CrB-type NbB, (001) face, 4.8 Å thick; GGA-PBEsol; workfunction: 3.75 eV [measured: NbB (Cmcm): work function 3.58 eV (extrapolated to 0 K from linear high-temperature dependence)]